Simulation summary

Ba2YTaO6 [Fm-3m] by DFT (r2SCAN) => atomic volume 15.1 Å³/atom
Ga3Mg2Li3O8 [R-3m] by hybrid DFT (HSE06) => calculated minimum direct band gap 6.01 eV
Al/GaP(110) by DFT (PBEsol) => ideal work of adhesion 2.07 J/m^2, pinning factor S 0.083
Al3BO6 [Pnma] by DFT (r2SCAN) => density ρ 3.77 g cm⁻³, energy relative to competing phases 14 meV atom⁻¹, atomization energy per atom 6.53 eV/atom